{"compound": "Al at the Σ11 (332)[1-10] symmetric tilt grain boundary in fcc Cu", "system": "areal solute density 0.83 atoms/nm²", "method": "RPBE", "remark": "the same calculation in r2SCAN missed its lab check", "segregation energy from its most stable site in bulk Cu (negative if bound) (most stable site) [eV]": -0.07}